Within r2SCAN+rVV10, TaCl₅ adsorbed on an amorphous HfO₂ surface carrying 6.7 F per nm² (not dissociated, surface concentration 0.84E14 cm-2) (remark: one small patch, and a learned potential made the glass; the surface is metastable, as it has a lower form) is found to have a shortest Cl(adsorbate)-Hf(surface) bond length of 2.74 angstrom, a shortest Ta(adsorbate)-F(surface) bond length of 2.04 angstrom and a largest Δd(Ta-Cl) on adsorption of 0.185 angstrom.